Simulation summary

[HSE06 on r²SCAN geometries] a-InGaZnO4 (low density, 4.75 g/cc), Ga atom (bonded to 4 O; 3.36 Å from the defect) at an O vacancy (charge 0; the missing O was bonded to 2 In and 1 Ga; nearest metals In at 1.5 Å, Ga at 1.9 Å, Zn at 3.0 Å, In at 3.1 Å and Ga at 3.4 Å) (remark: such values missed their lab check; a learned potential made the glass; includes a lasting rearrangement of the glass): gallium-71 quadrupolar coupling C_Q = -16.1 MHz